First-principles data

Within GGA-PBEsol, Co3 Pd1 Si4 in R3 (8 GPa) is found to have an electronic DOS in a window of about ±0.2 eV centered on the Fermi energy of 0.409 states/eV per atom. Within RPBE, Co4 Mn1 Ni3 in P-4m2 (+1.6% (100) biaxial strain) is found to have an electronic DOS in a window of about ±0.2 eV centered on the Fermi energy of 1.078 states/eV per atom, a spin polarisation near the Fermi level of -45.35 % and a largest single-site spin moment (m_max) of 2.962 Bohr magnetons. Cd1 Mg3 Se6 Zn2 in P3m1 was studied in r²SCAN, where its CBM effective mass equals 0.16 m₀. chalcopyrite ZnGeAs2 in I-42d was studied in GGA-PBE, where its length of lattice vector a equals 5.750 Å, its cell parameter along the c axis equals 11.37 Å, its density equals 5.089 g cm⁻³, its mean nearest-neighbor separation equals 2.480 Å and its closest interatomic contact involving zinc equals 2.479 Å. Experimentally, ZnGeAs2 (I-42d) has a = 5.672, c = 11.153 Å (chalcopyrite, 298 K) and a density of 5.26 g/cm³ (298 K, pycnometry).